HSEsol run on CoTa4P (P4/mcc, No. 124), (101) slab, 3.8 Å thick (remark: doubtful: it includes the strain energy of another functional's geometry) finished: surface energy = 2.84 J/m^2